scheelite-type barium tungsten oxide(0 0 1), 6.3 Å thick film; PBEsol; EA 2.11 eV
Zr₂TiRuN₄(0 1 0) (space group No. 11), 8.0 Å thick film; HSE06; DOS near EF (about ±0.2 eV) 0.186 states/eV per atom